First-principles data

Formula  Space group  System  Theory  Remark  Result
asymmetric 41.0° grain boundary (1 -11 7)/(3 -3 1) (Σ57) in L12 Al3Sc  -  -  DFT (PBEsol)  not checked against measurements  grain boundary energy per unit area 1.16 J/m²
amorphous HfO2 with 6.7 OH per nm²  -  reaction [C2H5O]* + Ru(EtCp)2 → EtCp* + [C2H5O]Ru(EtCp) (Ru(EtCp)2 = bis(ethylcyclopentadienyl)ruthenium) at a full inhibitor layer of ethanol (bound by EtOH + OH* → C2H5O* + H2O; 5.9 per nm²), less one molecule per cell,, 1.19 nm² cell, gas at 10 Pa  transition-state theory on HSE06-D3(BJ)//r2SCAN+rVV10  not checked against measurements; from a constrained structure, not a true saddle; one patch of a glass that a learned potential made; with estimated vibrations  log10 of the first-order rate constant for reaction of the adsorbed species, in s⁻¹, at 250 °C -42.5
rhodium  Fm-3m, #225  (111) cleavage with Ge replacing Rh atoms at the fracture plane, 1 Ge per 4 primitive in-plane unit cells (planar density 4.0 × 10¹⁴ cm⁻²), electrically neutral cell, fracture plane between layers initially 2.19 Å apart  r2SCAN meta-GGA  not checked against measurements  change in unrelaxed cleavage energy per Ge atom with respect to the pristine crystal -0.79 eV; ideal cleavage strength (rigid separation) 31.0 GPa; relative change in peak traction with respect to the pure crystal -10.2 %
gas-phase dissociative electron attachment e⁻ + Zn(Me-amd)2 → Zn(Me-amd) + Me-amd⁻  -  Me-amd: N,N'-dimethylacetamidinato  PBE0-D3(BJ)//ωB97X-D3(BJ)  not checked against measurements  thermochemical threshold at 0 K 2.00 eV
h-boron nitride  -  defect pair of the B vacancy and the N vacancy (VB–VN), at the measured lattice, charge -1, spin 1/2, about C2v symmetry, nucleus: B with 3 N at 1.40 to 1.50 Å, 1.4 Å from the atom with the most spin, mean of 2 alike  r2SCAN on HSE06 geometries  in a test radical the isotropic part was over 25% off the all-electron value  ¹¹B Fermi contact term A_iso 10.3 MHz; ¹¹B anisotropic hyperfine constant b (A∥ = a + 2b) 5.28 MHz
the reaction Al(CH2CHCH2)(CH3)* → Al(CH2CHCH2)* + CH3* on Al/Rh-terminated RhAl(110)  -  -  rev-vdW-DF2  this method missed its lab check  activation barrier relative to the adsorbed reactant 0.98 eV
gas-phase reaction WBr → W + Br  -  -  ωB97M-V//PBE0-D3(BJ)  a ground state's spin is unsure  bond dissociation enthalpy (BDE) at 298 K 342.3 kJ mol⁻¹; reaction Gibbs free energy at 298 K and 1 bar 316 kJ mol⁻¹; reaction Gibbs free energy at 500 K and 1 bar 298 kJ mol⁻¹; reaction Gibbs free energy at 700 K and 1 bar 280 kJ mol⁻¹
diamond cubic Si  Fd-3m  Ag on Si's site, net spin 2 μB at charge +1 and 1 μB at charge 0  HSE06 hybrid DFT  the spin is unsure; the carrier changes its orbital on the way; from an extrapolated curve; such barriers missed their lab check, and real ones can be far lower  ΔEb for electron capture, q = +1 (classical, from potential energy curves along the configuration coordinate) 1.62 eV
aqueous Si–O hydrolysis (cluster: Si(OH)3-OSiH3, model for: SiO2, reagent: H2O, assisting species: H3PO4)  -  3 extra explicit H2O, [etchant] = 1 M, associative pathway  LC-ωPBE-D3(BJ)/SMD//B3LYP-D4  this method missed its lab check; in ωB97M-V/SMD it lies below a neighboring minimum, so is no barrier from that side  Gibbs free energy of TS3 (H transfer) relative to the separated reactants at 25 °C 70.7 kJ mol⁻¹; Gibbs free energy of the fourth transition state (Si-O bond cleavage) relative to the separated reactants at 25 °C 83.2 kJ mol⁻¹
wurtzite-type Zn0.67Mg0.33O containing Sn at 2.08% of cation sites and charge-balancing cation vacancies at 2.08% of cation sites  -  unstressed, disorder represented by a single Zn30Mg16SnO48 quasirandom cell  DFT (PBEsol)  the same calculation in r2SCAN+rVV10 missed its lab check  in-plane optical dielectric constant (perpendicular to c) 4.14; ε∞,∥ 4.26
low-density amorphous structure of InGaZnO4 at 5.53 grams per cubic centimetre  -  Ga atom (bonded to 4 O; 3.32 Å from the defect) at an O vacancy (charge +2; the missing O was bonded to 2 In and 2 Ga; nearest metals In at 2.3 Å, Ga at 2.5 Å, In at 2.6 Å, Ga at 3.0 Å and Ga at 3.3 Å)  LAK on r2SCAN geometries  such values missed their lab check; a learned potential made the glass  nuclear quadrupole coupling constant C_Q of ⁷¹Ga -20.7 MHz
sapphire (alumina)  -  Cu interstitial (Cu_i), optimal growth conditions for doping, Cu at 0 eV on a chemical-potential scale where the pure element is 0  r2SCAN with HSE06 band edges  a lower state may be missing; an unsure finite-size correction; not checked against measurements  formation energy in the +3 charge state with the Fermi level at the valence band maximum -2.35 eV
Si–O bond-breaking reaction of water with Si(OSiH3)2(OH)-OSiH3 (a cluster mimicking SiO2) promoted by H2PO4⁻(aq)  -  3 extra explicit H2O, [etchant] = 1 M, associative pathway  ωB97M-V/C-PCM//B3LYP-D4  this method missed its lab check; in ωB97M-V/SMD it lies below a neighboring minimum, so is no barrier from that side  Gibbs free energy of TS3 (H transfer) relative to the separated reactants at 25 °C 50.4 kJ mol⁻¹; Gibbs free energy of the fourth transition state (Si-O bond cleavage) relative to the separated reactants at 25 °C 52.2 kJ mol⁻¹
co-substituted orthorhombic Hf0.5Zr0.5O2 (space group Pbcn, No. 60) with 3.12% Ga occupancy of the cation sites and 1.56% F occupancy of the anion sites  -  unstressed, disorder represented by a single Zr16Hf15GaO63F quasirandom cell  r2SCAN meta-GGA  not checked against measurements  shortest lattice parameter of the pseudocubic cell 4.940 Å; intermediate edge length of the pseudocubic cell 5.218 Å; longest pseudocubic lattice constant 5.724 Å
cobalt disilicide  Fm-3m, #225  free-standing (100) nanofilm (thickness 1.24 nm), 9-atomic-layer slab, Si termination on both surfaces, ordered N overlayer adsorbed on the upper one at a coverage of 7.1 atoms/nm², 300 K, current ∥ [011]  RPBE on rescaled r2SCAN geometries  not checked against measurements  conductance per unit width in the ballistic limit (Fermi energy shifted by -0.2 eV) 10.1 G₀/nm; conductance per unit width in the ballistic limit (Fermi energy shifted by -0.1 eV) 9.50 G₀/nm; conductance per unit width in the ballistic limit (Fermi energy shifted by +0.1 eV) 8.61 G₀/nm; conductance per unit width in the ballistic limit (Fermi energy shifted by +0.2 eV) 8.25 G₀/nm
gaseous SiS2  -  name: silicon disulfide  binary-encounter-Bethe (BEB) theory on Hartree-Fock orbitals with an ωB97M-V threshold  -  peak total electron-impact ionisation cross-section 10.1 Å²
hafnon (hafnium silicate)  -  H interstitial (H_i), total magnetic moment 1 μB for q = 0 and 0 μB for q = -1  DD-r2SCAN  one charge is never the lowest (negative U)  trap level Et − Ev (0/-1) 4.26 eV; trap depth Ec − Et (0/-1) 4.33 eV
the gas-phase dissociative electron attachment e⁻ + TaCl2(NH2) → TaCl2 + NH2⁻  -  -  ωB97M-V//ωB97X-D3(BJ)  not checked against measurements; a ground state's spin is unsure; spin-contaminated  thermochemical threshold at 0 K 3.90 eV
CH2N adsorbed on Si-terminated ZrSi2(021) (axes c < a < b)  -  -  RPBE//rev-vdW-DF2  the same calculation in rev-vdW-DF2 missed its lab check  ΔEf (vs. CH4(g), NH3(g), H2(g)) 1.50 eV
a-In–Ga–Zn–O with cation ratio In:Ga:Zn = 2:1:1  -  In atom (with a share of the trapped electrons; neighbours O at 2.05, 2.12 and 2.16 Å; nearest metal Ga at 2.69 Å; 1.92 Å from the defect) at an O vacancy (charge 0; the missing O was bonded to 1 In, 1 Ga and 1 Zn; nearest metals Ga at 1.5 Å, In at 1.9 Å, Zn at 2.5 Å, Ga at 3.4 Å and Zn at 3.5 Å)  r2SCAN meta-GGA  such values missed their lab check, which had only other elements; a learned potential made the glass; the sign means little, as η is near 1  quadrupole coupling constant C_Q of ¹¹⁵In 189 MHz; asymmetry parameter of the nuclear quadrupole interaction 0.97
GeSi3  P-4m2  interstitial Ti, an ordered alloy  HSE06 hybrid DFT  -  distance between Ti and its nearest neighbor Si in the +2 charge state 2.50 Å
amorphous In-Zn oxide (In:Zn = 1:5)  -  O atom (neighbours Zn at 1.97 Å (which has 4 O), Zn at 2.03 Å (5 O), In at 2.21 Å (6 O), In at 2.22 Å (6 O); 3.74 Å from the defect) at an O vacancy (charge +2; the missing O was bonded to 3 In; nearest metals In at 2.1 Å, In at 2.3 Å, In at 2.9 Å, Zn at 2.9 Å and Zn at 3.1 Å)  LAK ΔSCF on r2SCAN geometries  not checked against measurements; a learned potential made the glass; includes a lasting rearrangement of the glass; without the cell's charged background, about 0.2 eV higher per unit of positive charge  XPS chemical shift ΔEb of the O 1s level relative to its mean in the defect-free film -0.68 eV
a-In–Ga–Zn–O with cation ratio In:Ga:Zn = 3:1:1  -  O atom (bonded to 2 In and 1 Zn at 1.92 to 2.10 Å), undefected host, quenched structure no. 4  HSE06 on r2SCAN geometries  such values missed their lab check; a learned potential made the glass  oxygen-17 quadrupolar coupling C_Q 4.68 MHz
rearranged F-containing amorphous SiO2 after replacement of 4.1 O/nm² with 2 F each  -  surface unit cell of 1.45 nm²  r2SCAN+rVV10  a rebuilt layer, which a real surface needn't reach; one patch of a glass that a learned potential made  ⟨q_Bader⟩ before modification, surface Si sites taking up 1 added F 3.36 e; mean Bader charge of surface Si bonded to 1 added F, after modification 3.38 e; pre-modification average Si–O back-bond distance (bonds that remain unbroken) at surface Si sites that bind 1 added F 1.622 Å; average backbond length to O after the modification for surface Si bound to 1 of the added F (intact backbonds only) 1.608 Å
single I atom adsorbed on a suspended 2H-WS2 monolayer  -  -  dielectric-dependent range-separated hybrid r2SCAN  such values missed their lab check  trap level Et − Ev (+1/0) 0.29 eV; trap depth Ec − Et (+1/0) 2.64 eV; (+1/0) transition level referenced to vacuum -6.14 eV; trap level Et − Ev (0/-1) 1.94 eV; trap depth Ec − Et (0/-1) 0.99 eV; (0/-1) transition level referenced to vacuum -4.49 eV
gaseous Ru(C2H4)(CO)3  -  name: tricarbonyl(ethylene)ruthenium  binary-encounter-Bethe (BEB) theory on Hartree-Fock orbitals with an ωB97M-V threshold  not checked against measurements; Hartree-Fock's electronic state may differ from DFT's  total EI cross section (8 eV) 0.00383 Å²; total EI cross section (10 eV) 0.351 Å²; total EI cross section (12 eV) 1.04 Å²; total EI cross section (15 eV) 2.41 Å²; total EI cross section (20 eV) 5.25 Å²; total EI cross section (30 eV) 10.8 Å²
non-crystalline Si3N4 with 4.3 surface NH2 and 4.3 surface NH per square nanometer  -  iodoethane adsorbed, 1.16 nm² surface unit cell  ωB97M-V//r2SCAN+rVV10  not checked against measurements; one patch of a glass that a learned potential made; the slab has a lower form  adsorption energy for molecular (undissociated) adsorption, negative if favorable -0.62 eV
gaseous ZrCl4(CO)  -  name: carbonyltetrachlorozirconium  binary-encounter-Bethe (BEB) theory on Hartree-Fock orbitals with an ωB97M-V threshold  not checked against measurements; Hartree-Fock's electronic state may differ from DFT's  peak total electron-impact ionisation cross-section 17.7 Å²; electron energy at which the ionization cross section peaks 76 eV
Sr-doped polar orthorhombic HfO2 (Pca2₁) with Sr on 6.25% of cation sites and charge-compensating vacancies on 3.12% of O sites  -  ε_biax = 0%, (111) film, one Hf30Sr2O62 SQS, monodomain, axes: 1 long, 3 along P (P = 0 in fluorite)  r2SCAN+rVV10  -  clamped-ion contribution to the piezoelectric constant e33 0.53 C/m2; internal-strain contribution to the piezoelectric constant e33 -1.91 C/m2; clamped-ion component C33 of the elastic tensor 426 GPa
the gas-phase dissociation TaCl3(NMe2)⁺ → TaCl3⁺ + NMe2  -  -  ωB97M-V//ωB97X-D3(BJ)  not checked against measurements  ΔE of dissociation at 0 K 4.89 eV
SiC  P63mc  Si vacancy at the C core of the Frank partial of vacancy type, 4H polytype, Burgers vector 1/4[0001], line along ⟨11-20⟩, fault plane (0001), lowest core structure found, one defect per 12.3 Å of line  r2SCAN meta-GGA  this method missed its lab check in Si; a neighbour fills the vacancy at the core or in the bulk  binding energy to the dislocation (positive = attractive) for a mid-gap Fermi level, charge state 0 at the core and +1 in the bulk 3.87 eV; dislocation binding energy of the defect with charge +2, positive if attractive 3.08 eV; dislocation binding energy of the defect with charge +1, positive if attractive 3.39 eV; dislocation binding energy of the defect with charge 0, positive if attractive 4.30 eV; dislocation binding energy of the defect with charge -1, positive if attractive 3.92 eV
C-substituted Pca2₁ Hf0.5Zr0.5O2, 6.25% of cation sites  -  zero stress, one Hf15Zr15C2O64 SQS supercell, coherent switching, oxygen moving across the cation planes, Pbcm pathway  r2SCAN meta-GGA  not checked against measurements  transition-state energy for polarization switching, relative to the initial polar state 212.4 meV per formula unit; energy of the switched state referenced to the as-built state, dopants staying on the same sites -1.4 meV per formula unit; spontaneous polarization Ps (half the switched charge along c) 72.3 μC/cm2